First-principles data

r²SCAN predicts that GaSr<sub>8</sub>Ge<sub>2</sub> (#12) has a states at the Fermi level of 0.37 per eV per atom.
r²SCAN predicts that Ga<sub>3</sub>Pt<sub>4</sub>Ca<sub>2</sub> (#64) has a states at the Fermi level of 0.33 per eV per atom.
r²SCAN predicts that Ga<sub>5</sub>InRh<sub>6</sub> (#65) has a states at the Fermi level of 0.37 per eV per atom.
r²SCAN gives ZnRhCa<sub>4</sub> (#15) a states at the Fermi level of 0.58 per eV per atom.
r²SCAN gives Mg4Sn (Imma) a states at the Fermi level of 0.36 per eV per atom.
r2SCAN+rVV10 predicts that Cu<sub>2</sub>Ca<sub>3</sub>Ge<sub>2</sub>P<sub>4</sub> (#164) has a states at the Fermi level of 0.086 per eV per atom.
r²SCAN gives VCuSrSe<sub>3</sub> (#11) a states at the Fermi level of 0.36 per eV per atom.
r²SCAN gives In<sub>2</sub>PtSr<sub>2</sub> (#12) a states at the Fermi level of 0.55 per eV per atom.
r²SCAN predicts that Bi<sub>2</sub>GaIn<sub>8</sub> (#12) has a states at the Fermi level of 0.44 per eV per atom.
r²SCAN predicts that BiPd<sub>2</sub>Mg (#123) has a states at the Fermi level of 0.36 per eV per atom.
r²SCAN gives Fe<sub>2</sub>ZrYGe<sub>2</sub>C (#8) a states at the Fermi level of 0.33 per eV per atom.
r2SCAN+rVV10 gives La<sub>4</sub>BaSe<sub>5</sub> (#12) a states at the Fermi level of 0.53 per eV per atom.
r²SCAN gives Ir<sub>2</sub>Rh<sub>2</sub>Ni (#71) a states at the Fermi level of 1.16 per eV per atom.
r2SCAN+rVV10 predicts that La8GeSe7 (Fm-3m) has a states at the Fermi level of 0.54 per eV per atom.
r²SCAN predicts that Ga<sub>8</sub>Cu<sub>4</sub>La (#139) has a states at the Fermi level of 0.31 per eV per atom.
r²SCAN gives Au<sub>4</sub>LaGe<sub>2</sub> (#136) a states at the Fermi level of 0.39 per eV per atom.